Zn6Te2S3Se in Pmm2 by GGA-PBEsol -> crystal density 5.074 g/cm³, mean nearest-neighbor separation 2.410 Å, unit cell dimension a 4.003 Å, b 4.004 Å, unit-cell parameter c 16.80 Å, average bond length from S to its 4 closest atoms 2.360 Å
tetragonal Ca₄BiAs in I4mm, No. 107, P incorporated on the As sublattice, 1 in 5 by GGA-PBEsol -> substitution energy 0.22 eV
cubic CoNi₃Si₈ in Pm3̄m, No. 221, Zn incorporated on the Ni sublattice, 1 in 6 by PET-OMat-S (machine-learned potential) -> substitution energy 3.00 eV
monoclinic Ga₄Te₂SeS in Cm, No. 8 by r2SCAN+D3(BJ) -> hole eff. mass (directional harmonic avg.) 0.331 m0, modulus of rigidity (Hill average) 16.52 GPa, VRH-averaged elastic modulus E 41.39 GPa, energy relative to the composition-weighted average of Ga₄Se₃S and Ga₄Te₃S in their Cm forms 1.733 meV/atom, Poisson's ratio ν_H in the Hill approximation 0.253
Co2B in I4/mcm, (101) surface, 8.0 Å film by GGA-PBEsol -> DOS near E_F (about ±0.2 eV) 1.204 states/eV per atom, spin polarization near the Fermi level -57.32 %, largest local magnetic moment (spin contribution) 1.210 μB
Hf3ZrO8 in Pmm2, V substituting for Hf (site 1 of 2), 1 in 6 by GGA-PBE -> largest local magnetic moment (spin contribution) 1.037 μB
orthorhombic PdNiGeSi in Pmc2₁, No. 26 by GGA-PBEsol (remark: without LO-TO splitting) -> highest-frequency Γ mode without LO–TO splitting 358 1/cm
rhombohedral Ba₂N in R3̄m, No. 166, (112̄0) slab, 5.9 Å film by AM05 -> DOS near E_F (about ±0.2 eV) 0.535 states/eV per atom
orthorhombic VCrAs₂ in Pmc2₁, No. 26, (010) slab, 12.3 Å film by GGA-PBEsol -> DOS near E_F (about ±0.2 eV) 0.721 states/eV per atom
GaSe, freestanding sheet by HSE -> EA 3.57 eV
tetragonal Rb₂CdCl₄ in I4/mmm, No. 139, (100) slab, 13.0 Å film by GGA-PBE -> EA 3.05 eV
2H-SnS₂ in P3̄m1, No. 164, Bi incorporated on the S sublattice, 1 in 18 by PBE+D3(BJ) -> unit cell dimension a 3.688 Å, unit-cell parameter c 5.856 Å, average distance from the dopant site to its 3 nearest neighbors 3.000 Å, atomic volume change ΔΩ/Ω_0 2.495 %
low quartz (SiO₂), (0001) slab, 5.4 Å film by HSE06@PBE -> calculated energy band gap 5.32 eV; vs experimental value: bulk SiO2 (quartz, P3121): band gap = 9.0 eV (approximate)
Sn2Ge4Te3Se3 in Cm by GGA-PBEsol -> calculated energy band gap 0.19 eV
monoclinic Hf₃VO₈ in C2/m, No. 12 by PW91 -> calculated energy band gap 0.00 eV
monoclinic InScAl₂O₆ in P2₁/c, No. 14, (010) slab, 10.3 Å film by LDA -> valence band maximum below the vacuum level 6.44 eV